Computed values

ScIn2Al2N5 (space group R3m) (R3m order with 10% unlike pairs) was studied in DFT (PBEsol), where its atomic volume equals 13.1 Å³ per atom.
Within HSE06 hybrid DFT, MgHg2S3 (space group Imm2) is found to have an atomic volume of 24.8 Å³ per atom.